r²SCAN+rVV10 run on antipolar orthorhombic (Pbca) HfO2 co-doped with 9.38 cat.% Sc and 9.38 cat.% V, stress-free, one quasi-random Hf26Sc3V3O64 cell finished: cell volume per cation = 32.22 Å³
r²SCAN+rVV10 run on vacancy-compensated Ba-doped Pca2₁ Hf0.5Zr0.5O2, Ba on 3.12% of cation sites and vacancies on 1.56% of O sites, (111) film at -1% biaxial strain, one quasi-random Zr16Hf15BaO63 cell, lowest unconstrained path found for polarization reversal in 32 formula units finished: transition-state volume per cation = 33.73 Å³, calculated VBM–CBM gap (at the transition state) = 4.32 eV
r²SCAN+rVV10 run on (Be, Hf)-codoped w-AlN with Be on 12.5% and Hf on 12.5% of cation sites, stress-free, one quasi-random Al36Be6Hf6N48 cell, uniform polarization reversal through the layered hexagonal structure finished: transition-state volume per cation = 20.20 Å³, c/a ratio at the saddle point = 1.291, calculated VBM–CBM gap (at the transition state) = 1.82 eV
r²SCAN+rVV10 run on polar orthorhombic (Pca21) HfO2 with C on 1.56% of the anion sites and compensating vacancies on 1.56% of the O sites, stress-free, Hf32CO62 cell, uniform polarization reversal with the polar and spacer layers swapping roles (remark: another path to the same state is lower) finished: transition-state volume per cation = 35.26 Å³, calculated VBM–CBM gap (at the transition state) = 2.72 eV
r²SCAN+rVV10 run on (Ca, Zr)-codoped w-GaN with Ca on 8.33% and Zr on 8.33% of cation sites, (0001) film at -2% biaxial strain, one quasi-random Ga40Ca4Zr4N48 cell, uniform polarization reversal through the layered hexagonal structure finished: transition-state volume per cation = 24.11 Å³, c/a ratio at the saddle point = 1.698, calculated VBM–CBM gap (at the transition state) = 1.92 eV
r²SCAN+rVV10 run on polar orthorhombic (Pca21) HfO2 with Y on 6.25% of the cation sites and W on 3.12% of the cation sites, stress-free, one quasi-random Hf29Y2WO64 cell, uniform polarization reversal with oxygen crossing the cation planes, through Pbcm finished: transition-state volume per cation = 32.60 Å³, calculated VBM–CBM gap (at the transition state) = 2.89 eV
r²SCAN+rVV10 run on orthorhombic Pbca (antipolar) HfO2 doped with La at a 6.25% cation-site fraction and O-deficient through 1.56% compensating and 1.56% uncompensated O-site vacancies, stress-free, one quasi-random Hf30La2O62 cell finished: cell volume per cation = 33.43 Å³
r²SCAN+rVV10 run on vacancy-compensated Gd-doped Pca2₁ ZrO2, Gd on 12.5% of cation sites and vacancies on 3.12% of O sites, clamped to the polar phase's (001) plane at -2% biaxial strain, in its own lowest orientation, one quasi-random Zr28Gd4O62 cell finished: cell volume per cation = 34.63 Å³, mean in-plane stress (tensile positive) = -2.8 GPa